formula  symmetry  system  method  remark  result
CaGeSi  R3m  (11-20) slab, 5.9 Å film  PBE  -  mean distance to the nearest neighbour 2.635 Å; distance between the film's outermost nuclei 4.472 Å; shortest distance between two atoms 2.449 Å
orthorhombic PtSi  -  point defect Sn_Si, 25% Sn  r2SCAN+rVV10  -  density of states within about 0.4 eV of the Fermi level 0.249 states/eV per atom
Zn3S2Se  R3m  (11-20) slab, 7.7 Å film  HSEsol  -  computed smallest direct gap 3.537 eV
ScAl3O6  Cm  neutral point defect V_O (next to 3 Al), 30-atom cell, from the pure elements  PBE  -  formation energy 6.43 eV
AlGa3P4  P-43m  neutral point defect V_P, 32-atom cell  PBE  doubtful  net spin moment of the cell 0.326 μB; largest spin moment on one atom 0.023 μB
Li2VAlO4  P2/m  neutral point defect H_i, 32-atom cell  PBE  -  largest shift of a host atom 0.349 Å
Zn4Se3S  Pm-3m  -  r2SCAN+rVV10  -  volume 17.9 Å³/atom
FeB-type YPt  -  (010) slab, 9.0 Å film  PBEsol  -  work function 3.64 eV
NbC  I4/mmm  point defect Ti_Nb, under +0.75% of biaxial strain in the (001) plane, 1 in 16  PBE  -  density of states within about 0.4 eV of the Fermi level 0.374 states/eV per atom
CsRbO6Cl2  R3m  point defect Te_Cl (site 2 of 2), 1 in 6  PBE  doubtful  substitution energy -1.42 eV
SeS3  Im-3m  -  rev-vdW-DF2  -  formation energy 0.23 eV/atom
TaMoS2Te2  P-6m2  neutral point defect Te_Ta, 24-atom cell, from the pure elements  PBE+D3(BJ)  -  formation energy 4.66 eV